Compound; Symmetry; Case; Method; Remark; Result
theta-Al2O3; -; gallium atom occupying an aluminum lattice site complexed with a magnesium atom occupying an aluminum lattice site, charge +1, spin 1, on the Al site with 4 O at a mean 1.77 Å and the Al site with 6 O at a mean 1.93 Å, about C1 symmetry, nucleus: Al with 4 O at 1.73 to 1.83 Å, 3.56 Å from the atom with the most spin; HSE06 hybrid DFT; -; "quadrupole coupling eQVzz/h of ²⁷Al 10.4 MHz; field-gradient asymmetry η 0.36; net spin on the atom (in its Voronoi cell) -0.004 electrons; net s spin on the atom (in its PAW sphere) -0.003 electrons; net p spin on the atom (in its PAW sphere) -0.005 electrons; net d spin on the atom (in its PAW sphere) 0.001 electrons"
Sr+W co-substituted Hf0.5Zr0.5O2 with the tetragonal P42/nmc structure (cation-site fractions: 6.25% Sr, 6.25% W); -; stress-free, one quasi-random Hf14Zr14Sr2W2O64 cell; DFT-LDA; "the same calculation in r2SCAN+rVV10 missed its lab check; the tetragonal cell is distorted, and is tetragonal only on average"; energy relative to the polar Pca21 phase -7.1 meV per formula unit
gaseous IrH(PF3)4; -; -; ωB97X-D3(BJ); -; dipole moment 0.54 D
monoclinic (P21/c) ZrO2 with Ga on 6.25% of the cation sites and compensating vacancies on 1.56% of the O sites; -; clamped to the polar phase's (111) plane at +3% biaxial strain, in its own lowest orientation, one quasi-random Zr30Ga2O63 cell; HSE06 on r2SCAN+rVV10 geometries; not checked against measurements; computed band gap (counting any defect levels) 5.29 eV
[Ce(H2P2O7)(H2O)7]+ in water; -; "capped square antiprismatic, doublet, ligand bound by 2 phosphoryl O, protonated at phosphoryl O ×2; ligand, in any protonation state: pyrophosphate"; ωB97M-V/SMD//B3LYP-D4 with 12 explicit outer waters; -; total intrinsic atomic orbital charge on the outer waters 0.36 e
ordered Mg0.5Zn0.5O; Pmc2_1; gallium atom occupying a zinc lattice site, an ordered alloy; HSE06 hybrid DFT; this method missed its lab check; "highest stable charge 1 e; lowest stable charge 0.00 e"
reaction MeCpH* → (MeCp)* + H* on Si-terminated ZrSi2(021) (axes c < a < b); -; MeCpH: 1-methylcyclopentadiene; rev-vdW-DF2; this method missed its lab check; "activation barrier from the adsorbed reactant 0.77 eV; energy of the transition state relative to the gas-phase reactant -0.73 eV"
amorphous In-Ga oxide (In:Ga = 3:1); -; "Ga atom (bonded to 5 O; to 6 O without the defect; 3.49 Å from the defect) at interstitial H (charge -1; as a hydroxyl; nearest metals In at 2.4 Å, In at 2.6 Å, In at 2.8 Å, In at 2.8 Å and In at 3.5 Å)"; HSE06 on r2SCAN geometries; "such values missed their lab check; a learned potential made the glass; it may ionize in a larger cell; metals trap two of the electrons, and in HSE06 such forms are almost never as stable as charge +1; includes a lasting rearrangement of the glass"; quadrupole coupling C_Q of ⁷¹Ga -22.0 MHz
β-Ga2O3; -; bismuth atom occupying a gallium lattice site, charge +1, spin 1/2, on the Ga site with 6 O at a mean 2.00 Å, about Cs symmetry, nucleus: O with 3 Ga at 1.89 to 2.13 Å and 1 Bi at 2.20 Å, 2.2 Å from the atom with the most spin; HSE06 hybrid DFT; -; "isotropic ¹⁷O hyperfine coupling a -45.8 MHz; axial ¹⁷O hyperfine coupling b (A∥ = a + 2b) -17.6 MHz; net spin on the atom (in its Voronoi cell) 0.101 electrons; net s spin on the atom (in its PAW sphere) 0.006 electrons; net p spin on the atom (in its PAW sphere) 0.088 electrons"
hydroxylated bixbyite In2O3(111), with 3.4 bridging OH per nm²; -; band of the O-H stretch of hydrogen-bonded OH bonded to three In (one mode per cell) at the reacting site after the step O-H* + HfCl4 → O-HfCl3* + HCl, 1.8 nm² cell; r2SCAN+rVV10; "such values missed their lab check in r2SCAN+rVV10; the product may have lower forms; rough for a hydrogen-bonded group"; anharmonic wavenumber (Morse estimate) 3345 cm-1
a-Si3N4 surface (4.3 NH2 nm⁻², 4.3 NH nm⁻²); -; band of the antisymmetric N-H stretch of hydrogen-bonded NH2 bonded to Si (one mode per cell) at the reacting site after the step N-H* + Hf(NMe2)4 → N-Hf(NMe2)3* + HNMe2, 1.2 nm² cell; r2SCAN+rVV10; "one small patch, and a learned potential made the glass; the product may have lower forms"; "mean length of the stretching bonds 1.008 Å; Cartesian force constant between the bond's two atoms (along the bond) 42.9 eV/Å²; hydrogen-bond length from H to N 2.17 Å"
Ti–O scission by 2 HF(aq) in the Ti(OH)3-OTi(OH)3 cluster representing TiO2; -; 3 further explicit waters, etchant at 1 mol/L, its parts already together, a path on which the metal first binds the new group; ωB97M-V/SMD//B3LYP-D4; "this method missed its lab check; includes the metal's uptake of water; the metal may hold too few waters; forms with a further bridge, which can be much lower, were left out"; "electronic energy of the reactant complex relative to the separated reactants -102.5 kJ/mol; electronic energy of the first transition state relative to the separated reactants (Ti-F forms) -90.0 kJ/mol; electronic energy of the first intermediate relative to the separated reactants (with the bond whole and a new group other than water on the metal) -150.9 kJ/mol; electronic energy of the second transition state relative to the separated reactants (Ti-F forms) -121.7 kJ/mol; electronic energy of the second intermediate relative to the separated reactants (with the bond whole and a new group other than water on the metal) -177.3 kJ/mol; electronic energy of the third transition state relative to the separated reactants (Ti-O breaks) -143.0 kJ/mol"
rhombohedral LaAlO3; R-3c; Ca on La's site next to N on O's site, charge +2, atom: Al with 5 O at 1.73 to 2.10 Å and 1 N at 1.84 Å, 1.8 Å from the defect; r2SCAN meta-GGA; -; "Bader charge of Al (ground state) 2.47 e; change in the Bader charge of Al (from the perfect crystal) -0.05 e"
amorphous InGaZnO_x (In/Ga/Zn molar ratio 10/1/1); -; "H atom (neighbours Ga at 1.56 Å (which has 3 O); nearest O at 2.81 and 2.85 Å) at an O vacancy holding one H (charge 0; as H on metal; the missing O was bonded to 2 In and 1 Ga; nearest metals In at 2.1 Å, Ga at 2.2 Å, In at 2.4 Å, Zn at 3.8 Å and In at 3.9 Å)"; HSE06 on r2SCAN geometries; "a learned potential made the glass; it may ionize in a larger cell; this form is never the stable one in HSE06"; net s spin on the atom (in its PAW sphere) 0.012 electrons
Cu; Fm-3m; Zn impurity on the (111) surface, unreconstructed, with the A step (close-packed, with a square microfacet), on the vicinal (557) surface with terraces 12.4 Å wide, one Zn per 7.6 Å of step; r2SCAN+rVV10 on rescaled PBEsol geometries; this method missed its lab check; "binding energy to the step (from its best terrace site to its best step site, positive if it gathers at steps) 0.06 eV; change in the step energy per length (on moving the Zn from the terrace to the step) -8 meV/Å; log10 of the ratio of its best step site's occupancy to its best terrace site's (dilute Boltzmann estimate at 25 °C) 1.0; log10 of the ratio of its best step site's occupancy to its best terrace site's (dilute Boltzmann estimate at 200 °C) 0.6; log10 of the ratio of its best step site's occupancy to its best terrace site's (dilute Boltzmann estimate at 400 °C) 0.4"
reactant complex of the gas-phase oxidative addition Rh(C2H4)(acac) + PH3 → RhH(C2H4)(acac)(PH2); -; "singlet; acac: acetylacetonate"; ωB97M-V//ωB97X-D3(BJ); not checked against measurements; enthalpy at 298 K relative to the separated reactants -165.4 kJ/mol
C; Fd-3m; silver substitutional, charge +2, spin 1/2, about C3v symmetry, nucleus: C with 4 C at 1.49 to 1.56 Å and 1 Ag at 2.53 Å, 1.49 Å from the atom with the most spin, mean of 3 alike; r2SCAN on HSE06 geometries; in a test radical the isotropic part was over 25% off the all-electron value; "isotropic ¹³C hyperfine coupling a -19.5 MHz; axial ¹³C hyperfine coupling b (A∥ = a + 2b) 1.69 MHz"
Si2CN4; Aea2; vanadium atom occupying a silicon lattice site, with the pure elements as reservoirs; HSE06 hybrid DFT; "a hybrid suits this metal reservoir poorly; not checked against measurements"; "formation energy with Fermi level in mid gap 1.07 eV; most stable charge with Fermi level in mid gap -1 e; formation energy with Fermi level at valence band top (charge +1) -0.22 eV; formation energy with Fermi level at valence band top (charge 0) 1.18 eV; formation energy with Fermi level at valence band top (charge -1) 3.97 eV; formation energy with Fermi level at valence band top (charge -2) 9.09 eV"
diffusion of the interstitial C along the coincidence interface of Si-terminated CoSi2(111) with β-Si3N4(0001); -; matched at 4:1 surface cells, rotated by 0°, Si3N4 strained by -1.2% and -1.2%; RPBE; "the same calculation in r2SCAN missed its lab check; an idealized interface; the defect's lowest form includes an antisite, and might come apart; some host atoms leave their sites in the lowest form; depends on the coverage, as the cell is narrow"; segregation energy from the same defect in bulk CoSi2 (negative if bound) -0.92 eV
wurtzite ZnS with Mg on 50% of the cation sites; -; stress-free, one quasi-random Zn24Mg24S48 cell, uniform polarization reversal through the layered hexagonal structure; DFT (PBEsol); -; spontaneous polarization (half the charge switched along c) 59.5 μC/cm²
amorphous InGaZnO_x (In/Ga/Zn molar ratio 2/3/1); -; "In atom (neighbours O at 2.06, 2.19, 2.21 and 2.39 Å; H at 1.77 Å; nearest metal Zn at 3.18 Å; 1.72 Å from the defect) at an O vacancy holding one H (charge +1; as H on metal; the missing O was bonded to 1 In, 1 Ga and 1 Zn; nearest metals In at 1.7 Å, Zn at 2.1 Å, Ga at 2.4 Å, In at 3.2 Å and In at 3.4 Å)"; r2SCAN meta-GGA; "not checked against measurements; a learned potential made the glass; includes a lasting rearrangement of the glass; without the cell's charged background, about 0.2 eV higher per unit of positive charge; with the core hole its sign may differ"; "initial-state In 1s binding-energy shift (relative to its element's mean in the defect-free film) 0.56 eV; initial-state In 1s binding-energy shift (relative to the same atom without the defect) 0.17 eV"
IrO2; P4_2/mnm; yttrium atom occupying an iridium lattice site; r2SCAN meta-GGA; not checked against measurements; solution energy (against bulk Y and bulk Ir) -5.71 eV
amorphous indium zinc oxide with an atomic In:Zn ratio of 2:1; -; "O atom (bonded to 3 In and 1 Zn; 2.85 Å from the defect) at an O vacancy holding one H (charge +1; as H on metal; the missing O was bonded to 3 In and 1 Zn; nearest metals In at 2.0 Å, Zn at 2.2 Å, In at 2.2 Å, In at 2.7 Å and Zn at 3.3 Å)"; LAK on r2SCAN geometries; "such values missed their lab check; a learned potential made the glass"; quadrupole coupling C_Q of ¹⁷O -3.40 MHz
Al2SiO5/GaN(0001) interface with a nearby nitrogen vacancy; -; 0.8 Å into the GaN from interface 2, the N face, (000-1), of GaN against Al2SiO5, total charge +1, reaction: among the atoms of the N vacancy + H2, a step that breaks Ga-H and Si-H and forms Ga-H and Si-H; HISS; "one path at one site in one model; a more direct path may be much lower; not checked against measurements"; "forward barrier 1.13 eV; reverse barrier 1.13 eV"